Q: What does DFT-r2SCAN give for tetragonal ZrO$_2$:Sc,W (P42/nmc, 6.25% Sc and 3.12% W relative to all cations) (fully relaxed Zr$_{29}$Sc$_2$WO$_{64}$ supercell, one special quasi-random structure) (remark: not checked against measurements)?
A: The min(a$_{pc}$, b$_{pc}$, c$_{pc}$) is 5.090 Å, the length of the middle pseudocubic axis is 5.093 Å and the length of the longest pseudocubic cell edge is 5.243 Å.

Task: estimate the rev-vdW-DF2//r2SCAN+rVV10 result for the reaction O-Mn(iPr-amd)* + H2O → O-Mn(OH)* + HiPr-amd (co-reactant's ligand exchange; following O-H* + Mn(iPr-amd)2 → O-Mn(iPr-amd)* + HiPr-amd; the grafted Mn is bonded to one O and one OH of the surface; iPr-amd = N,N'-diisopropylacetamidinato) on hydroxylated (101) surface of α-cristobalite SiO$_2$, 4.9 OH nm⁻², all single silanols (1.63 nm² supercell) (remark: not checked against measurements).
Answer: binding energy before reaction (negative if bound) -0.78 eV, reaction energy after desorption of the gaseous product, relative to the separated reactants 0.57 eV, energy change from the separated reactants to the separated products, at the energetically preferred site found 0.42 eV, E(adsorbed products) − E(separated reactants), before desorption -1.00 eV and desorption energy E$_{des}$ (gaseous product) 1.58 eV

Task: estimate the DFT (LDA) result for Si/Ti co-substituted Pca2₁ HfO$_2$ (Si on 6.25% of cation sites, Ti on 6.25% of cation sites) (fully relaxed, one Hf$_{28}$Si$_2$Ti$_2$O$_{64}$ special quasirandom structure (SQS), single-domain, x_1 along the long axis and x_3 along P, with P referenced to fluorite) (remark: not checked against measurements; the polar phase is strongly distorted; uncertain, as one strain is very soft).
Answer: piezoelectric strain constant d$_{33}$ -7.5 pm/V, piezoelectric strain constant d$_{31}$ -12.4 pm/V, piezoelectric strain constant d$_{32}$ 2.7 pm/V, piezoelectric strain constant d$_{15}$ -16.6 pm/V and piezoelectric strain constant d$_{24}$ 23.4 pm/V

Q: What does PBEsol on HSE06 geometries give for the yttrium-hydrogen pair (Y$_\text{Al}$–H$_\text{i}$) in 2H-aluminium nitride (charge 0, spin 1/2, about Cs symmetry, nucleus: Al with 4 N at 1.87 to 1.89 Å, 4.08 Å from the atom with the most spin) (remark: this charge is never the stable one; the isotropic part lacks core polarization)?
A: The isotropic component of the aluminum-27 hyperfine interaction is 17.1 MHz and the b(²⁷Al) = (A$_∥$ − A$_{iso}$)/2 is 1.53 MHz.

Task: estimate the r2SCAN with a full core hole result for an O atom (neighbours Ga at 1.85 Å (which has 4 O), Ga at 1.89 Å (4 O), In at 2.13 Å (5 O); 2.38 Å from the defect) at an O vacancy (charge +2; the missing O was bonded to 1 In and 2 Ga; nearest metals Ga at 1.9 Å, In at 2.2 Å, Ga at 2.3 Å, Ga at 3.2 Å and Ga at 3.3 Å) in amorphous InGaO_x (In/Ga = 1/5) (remark: such values missed their lab check; a learned potential made the glass).
Answer: ΔE$_{onset}$ (O K-edge XAS, relative to the same atom without the defect) 0.06 eV and ΔE$_{centroid}$ (O K-edge XAS, relative to the same atom without the defect) -0.44 eV

Q: What does r2SCAN+rVV10 give for the reaction N-H* + InMe3 → N-InMe2* + CH4 (first ligand exchange) on GaN(10$\bar{1}$0) passivated with one NH$_2$ group per top-layer Ga and one H atom per top-layer N (cell area 0.99 nm²) (remark: charges from the smooth valence density)?
A: The net Bader charge of the reacting H at the TS is 0.41 e, the net Bader charge of the reacting In at the TS is 1.40 e and the net Bader charge of the reacting C at the TS is -0.37 e.

Task: estimate the DFT-r2SCAN result for a Zn atom (with a share of the trapped electrons; neighbours O at 1.94, 1.98 and 2.46 Å; nearest metal Ga at 2.42 Å; 1.51 Å from the defect) at an O vacancy with one H 2.8 Å away (charge -1; as H on metal; the missing O was bonded to 1 Ga and 2 Zn; the metals nearest to the vacant site are Zn at 1.5 Å, Ga at 1.6 Å, Zn at 1.9 Å, Zn at 3.2 Å and Zn at 3.5 Å) in amorphous GaZnO_x (Ga/Zn = 1/5) (remark: a learned potential made the glass; metals trap two of the electrons, and in HSE06 such forms are almost never as stable as charge +1).
Answer: number of s electrons gained within the atom's sphere on introducing the defect 0.08

Q: What does DFT-HSE06 give for a single F-for-O substitution in an amorphous oxide with cation composition In:Ga:Zn = 1:1:2 (O site with Zn–O = 1.97 Å and In–O = 2.12, 2.17, 2.30 Å before defect formation) (remark: a learned potential made the glass; not checked against measurements; one site in one model; one of its charges may have a lower form; includes a lasting rearrangement of the glass)?
A: The trap depth E$_c$ − E$_t$ (-/+) is -0.15 eV.

Q: What does DFT-r2SCAN give for a Zn atom (bonded to 4 O; 2.97 Å from the defect) at an O vacancy holding one H (charge -1; as H on metal; the missing O was bonded to 3 In and 1 Zn; nearest metals In at 1.6 Å, In at 2.0 Å, Zn at 2.3 Å, In at 2.7 Å and In at 3.6 Å) in amorphous InZnO_x (In/Zn = 1/3) (remark: such values missed their lab check; a learned potential made the glass; it may ionize in a larger cell; metals trap two of the electrons, and in HSE06 such forms are almost never as stable as charge +1)?
A: The C_Q(⁶⁷Zn) is 18.5 MHz and the quadrupolar asymmetry is 0.27.

Task: estimate the result of a mean-field microkinetic model on optB88-vdW//rev-vdW-DF2 (worse than guessing on published processes) for thermal ALD of Mo on Mo(111) from Mo(CH2CHCH2)Cp(CO)2, then O2, then H2 (doses: 10 Pa for 2 s then 100 Pa for 10 s then 100 Pa for 10 s, with 5 s purges) (remark: this model missed its lab check; the precursor already loosens a ligand as it lands; the model has no sink for the precursor's carbon, so any that stays limits growth; saturation is unsure, as dense layers rebuild the surface; self-limited growth, with solid MoO2 favoured).
Answer: net Mo GPC at 300 °C 3.6 atoms/nm²

Task: estimate the DFT-r2SCAN result for Mn substituting for Ti at the coincidence interface of C54 TiSi$_2$(001) with bcc Ta(110) (1.18 nm² of interface per impurity atom, 6:15 surface cell coincidence, in-plane misorientation 10.7°, Ta slab strained by 1.6% and 0.2%, a axis shortest and c axis longest) (remark: this method missed its lab check; an idealized interface, with no sites tried inside the Ta; the conductor would break within itself first).
Answer: change in Griffith work of interfacial separation per solute atom (Rice-Wang, negative if embrittling), solute on the TiSi$_2$ fracture surface -0.23 eV and change in Griffith work of interfacial separation due to the solute, per unit area, solute on the TiSi$_2$ free surface after cleavage -0.03 J/m²

Q: What does PBEsol ΔSCF on r2SCAN geometries give for a Si atom (bonded to 3 O at 1.64 to 1.65 Å and 1 N at 1.67 Å; bonded to the added N; 3.6 Å into the amorphous SiO2 from the electrode's outer plane) at N on O's site (2.1 Å into the amorphous SiO2 from the electrode's outer plane) in a stack of MIM capacitor with TiN(001) electrodes, amorphous HfO$_2$ and amorphous SiO$_2$ dielectrics and 1.7 added O per nm² (remark: atoms' shifts narrowly missed their lab check; one small model of the interface; the stack has a lower, rebuilt form; the shift's zero is unsure by a few tenths of an eV; the frozen core made Si's shifts 12% too large in test molecules)?
A: The Si 2p core-level shift relative to the mean binding energy 3 to 5.5 Å from the metal in defect-free amorphous SiO$_2$ is -1.31 eV, the initial-state component of the Si 2p CLS vs. the mean line in defect-free a-SiO$_2$ at 3–5.5 Å from the metal is -0.94 eV and the final-state term of ΔE$_B$(Si 2p) relative to the mean E$_B$ at 3–5.5 Å from the metal in defect-free amorphous SiO$_2$ is -0.37 eV.

Task: estimate the DFT-HSE06 result for nitrogen in an interstitial position (N$_\text{i}$) in m-zirconium(IV) oxide (total spin moment of 0 μB in the +3 charge state and 1 μB in the +2 charge state) (remark: such barriers missed their lab check, and real ones can be far lower).
Answer: classical activation energy for electron capture at charge +3, from the CC diagram 1.53 eV and non-radiative electron-capture barrier by Marcus theory, starting from charge state +3 1.46 eV

Task: estimate the r2SCAN+rVV10 result for the polar Pca2₁ phase of ZrO$_2$ with 12.5 cat.% Y and compensating vacancies on 3.12% of O sites ((001) thin film under 0% biaxial strain, one quasirandom Zr$_{28}$Y$_4$O$_{62}$ supercell) (remark: not checked against measurements; a more distorted form of the stress-free polar phase is lower).
Answer: cell length a 5.283 Å, unit-cell edge b 5.101 Å and c-axis lattice parameter 5.154 Å

Q: What does CCSD(T)//ωB97X-D3(BJ) give for the gas-phase dissociative ionization e⁻ + BMe2(CH2SiMe3) → BMe(CH2SiMe3)⁺ + CH3 + 2 e⁻ (remark: not checked against measurements)?
A: The 0 K thermochemical limit for the reaction is 9.90 eV.

Q: What does PBEsol on rescaled r2SCAN geometries give for cleavage on the (101) plane of NbAl3 (I4/mmm) (D022 structure, cut between atomic planes 0.87 Å apart, with Al outermost on both sides) (remark: not checked against measurements; may be of another magnetic state)?
A: The Griffith work of fracture after relaxation in a 1×1 in-plane cell (both fracture surfaces together) is 4.66 J/m², the sum of the unrelaxed surface energies of the two cleavage faces (γ$_1$ + γ$_2$) is 4.77 J/m² and the ideal cleavage strength (rigid separation, estimated at the opening where the r2SCAN stress peaks) is 27.2 GPa.